First-principles data

KLiZn2Bi2 (space group P-3m1), temperature: 300, doping: 20 by r²SCAN => Fermi surface complexity factor at room temperature for an electron concentration of 10²⁰ cm⁻³ 4.3, peak σS² along the most favorable axis relative to σS² along the least favorable axis at equal n-type doping (300 K) 33.4, Nv*K* for holes (p = 10²⁰ cm⁻³, T = 300 K) 13.0, p-type PF_best/PF_worst at room temperature and the optimal doping for the best axis 11.3, two-signed Seebeck coefficient at room temperature 0 uV/K